{"formula": "cubic Li4Cd3ZnP4", "sg": "No. 215", "xc": "hybrid DFT (HSE06)", "calculated electronic band gap [eV]": 1.65}
{"formula": "tetragonal Sr4Bi2O", "sg": "No. 139", "xc": "r²SCAN+rVV10", "cell volume per atom [A^3/atom]": 31.1}
{"formula": "monoclinic InB6C2H12", "sg": "No. 12", "xc": "a learned potential, harmonic, on a structure that the potential relaxed and DFT didn't", "wavenumber of the lowest-lying q = 0 optical phonon computed with an ML potential (negative for an unstable mode) [1/cm]": -99, "highest Γ-point phonon frequency without LO-TO splitting (machine-learning potential) [1/cm]": 3174, "phonon ω_min over cell-doubling q (ML potential, < 0 if imaginary) [1/cm]": -89, "frequency of the most unstable phonon mode with a machine-learned interatomic potential (negative, or 0 if all modes are stable) [1/cm]": -99, "highest phonon frequency from a machine-learned interatomic potential [1/cm]": 3175}
{"formula": "hexagonal RhSeI", "sg": "No. 186", "xc": "DFT-PBE", "formation enthalpy [eV/atom]": -0.30}